Calculated properties

- the reaction Ru(cod)(CO)3* → Ru(cod)(CO)2* + CO* on Ru(0001) precovered with 7.5 NH per nm², 1.59 nm² cell, cod: 1,5-cyclooctadiene: RPBE//rev-vdW-DF2 (remark: the layer has a lower arrangement that the search missed; the clean surface's value is doubtful) transition-state destabilization relative to the clean surface, both energies referenced to the gas (positive = less stable) 1.60 eV
- the reaction RhCp(CO)2* → Rh(cyclo[CCHCHCHCH])(CO)2* + H* on Rh(211) precovered with 7.3 CO per nm², 1.78 nm² cell: rev-vdW-DF2 (remark: this method missed its lab check on clean surfaces' barriers; the barrier may be too high, as the path starts above the reactants' lowest state; the clean surface was searched harder than the layer) transition-state destabilization relative to the clean surface, both energies referenced to the gas (positive = less stable) 1.87 eV
- Ir(acac)3(ads) → Ir(acac)2(ads) + acac(ads) on acac-precovered Ir(211) (1.1 acac/nm²), 1.82 nm² cell, acac: acetylacetonate: r2SCAN+rVV10//rev-vdW-DF2 (remark: the same calculation in rev-vdW-DF2 missed its lab check on clean surfaces' barriers; DFT didn't follow the whole path; the clean surface's value is doubtful; it binds differently on the clean surface) transition-state destabilization relative to the clean surface, both energies referenced to the gas (positive = less stable) 0.65 eV